DFT results

LiScBiNbO6 (Pm)
functional: DFT-PBEsol
V/N: 13.3 Å³ per atom

CPb3 (P-4m2)
functional: DFT-PBE
ρ: 9.232 g/cc
average nearest-neighbor distance ⟨dNN⟩: 2.576 angstrom
cell parameter a: 3.669 angstrom
c-axis lattice parameter: 8.467 angstrom
⟨dNN⟩ (C site, 4-fold coordination): 2.312 angstrom

MoRuGe2 (P21)
functional: PET-OMAD-S (machine-learned potential)
V/N: 14.6 Å³ per atom

LaFeO2S (P4/mmm)
functional: SevenNet-l3i5 (machine-learned potential)
G_Hill: 45.40 GPa
isotropic Young's modulus in the Voigt–Reuss–Hill (VRH) scheme: 119.1 GPa
elastic tensor component C11: 228.5 GPa
elastic tensor component C12: 153.5 GPa
elastic tensor component C13: 40.27 GPa
elastic tensor component C33: 124.5 GPa